Computed values

SevenNet-l3i5 (machine-learned potential) gives Lu₂Y₂GaN₅ (R3̄m, rhombohedral) an average volume per atom of 13.2 Å^3/atom.

hybrid DFT (HSE06) gives ordered Hf₀.₅Ti₁.₅Ge (Fmm2, orthorhombic) an average volume per atom of 16.9 Å^3/atom.

PET-OMAD-S (machine-learned potential) predicts that MgCu₂HfTe₄ (I4̄2m, tetragonal) (biaxial ε∥ = -1%, (001) plane) has an average volume per atom of 29.1 Å^3/atom.

hybrid DFT (HSE06) predicts that Mo6As5P (P-62m) has an average volume per atom of 15.5 Å^3/atom.

DFT (LDA) predicts that KBaSb (P6₃/mmc, hexagonal) has an average volume per atom of 36.0 Å^3/atom.

LDA+SOC predicts that Hf₂SiB₆ (P6/mmm, hexagonal) has an average volume per atom of 9.4 Å^3/atom.

DFT-PBEsol gives Pb4GeSn3 (P2) an average volume per atom of 36.4 Å^3/atom.

PET-MAD-S 1.6 (machine-learned potential) predicts that AgLi₂LaP₂ (P3̄m1, trigonal) (-1.5% [0001] uniaxial strain) has an average volume per atom of 17.9 Å^3/atom.

DFT (LDA) predicts that MgY₃N (Pm3̄m, cubic) has an average volume per atom of 21.7 Å^3/atom.

MS1 gives Sr4Te3 (R-3m) (+2% uniaxial strain along [11-20]) an average volume per atom of 42.5 Å^3/atom.

Tersoff (force field) gives Si₅C (Imm2, orthorhombic) (at a pressure of 4.5 GPa) (remark: doubtful: it relaxed to a cell whose proportions differ from the given one's by over 8%) an average volume per atom of 15.4 Å^3/atom.

HISS predicts that CoPdNi₂ (P4/mmm, tetragonal) (remark: doubtful: it relaxed to a cell whose proportions differ from the given one's by over 8%) has an average volume per atom of 13.1 Å^3/atom.